First-principles data

ordered PbSe0.5S0.5 in P4/mmm / DFT (LDA) / energy of mixing from PbS and PbSe in the Fm-3m structure 12.93 meV/atom